Simulation summary

With HLE17, we obtain for As substituting for Ge in Ni5Al2Ge (space group C2/m) (1 in 4) a density of electronic states g(E) within roughly 0.4 eV on either side of the Fermi level of 0.506 states/eV per atom. Calculations on Ge_As in tetragonal La₅In₂As (space group I4/mcm, tetragonal) (1/4 substitution) with r²SCAN+SOC yield a density of electronic states g(E) within roughly 0.4 eV on either side of the Fermi level of 0.869 states/eV per atom. Calculations on cubic Pa₃As₄ (space group I-43d, cubic) with r²SCAN+D3(BJ)-ATM yield a density of electronic states g(E) within roughly 0.4 eV on either side of the Fermi level of 1.624 states/eV per atom. With DFT-PBEsol, we obtain for tetragonal PtPd₉Au₂ (space group P4/mmm, tetragonal) a density of electronic states g(E) within roughly 0.4 eV on either side of the Fermi level of 1.488 states/eV per atom.